r²SCAN predicts that tetragonal Mn₆ZnGeN₂ (P4/mmm) has a density of 6.54 g/cm³, an energy above competing phases of 0 meV/atom, a cohesive energy of 3.81 eV/atom and a states at Fermi level of 0.36 per eV per atom.

r²SCAN+U predicts that Li2CoO2 (P-3m1) has a density of 4.07 g/cm³ and an energy above competing phases of 6 meV/atom.